Simulation summary

formula; symmetry; functional; theoretical band gap [eV]
monoclinic gallium aluminum indium phosphide Ga₂AlInP₄; #8; evGW@r2SCAN; 1.31
TaWMo2C4; P2/m; HISS+SOC; 0.00